formula, system, functional, remark, result
one germanium atom incorporated on the aluminum sublattice of Al3Sc at 4.9 Å below the Al/Sc-terminated (111) face, -, BEEF-vdW on rescaled rev-vdW-DF2 geometries, the same calculation in rev-vdW-DF2 missed its lab check on pure metals, Ge-for-Al substitution energy vs. solid germanium and aluminum 0.12 eV
amorphous In-Ga-Zn-O (In:Ga:Zn = 1:1:4), "O atom (bonded to 1 In, 1 Ga and 1 Zn; 2.77 Å from the defect) at interstitial H (charge -1; as a hydroxyl; nearest metals Zn at 2.3 Å, In at 2.6 Å, Ga at 2.7 Å, In at 2.8 Å and Ga at 2.8 Å)", r²SCAN, "not checked against measurements; a learned potential made the glass; it may ionize in a larger cell; metals trap two of the electrons, and in HSE06 such forms are almost never as stable as charge +1; without the cell's charged background, about 0.2 eV higher per unit of positive charge; with the core hole its sign may differ", "initial-state ΔBE(O 1s) vs. the O mean in the defect-free film -0.32 eV; O 1s BE shift (initial state only, same atom, defective minus pristine) 0.00 eV"
Li (single atom) / free-standing pristine 1L 1T-PtSe2, at the relaxed adatom position, r2SCAN+rVV10, -, electrons lost by Li according to Bader charge analysis 0.90 e; nearest-neighbor Li–Se distance 2.55 Å; nearest-neighbor Li–Pt distance 2.78 Å
gaseous CdH2, name: cadmium dihydride, PBE0-D3(BJ)//ωB97X-D3(BJ), not checked against measurements; the ion is at best metastable, adiabatic EA -0.13 eV; vertical photodetachment energy of the anion 0.33 eV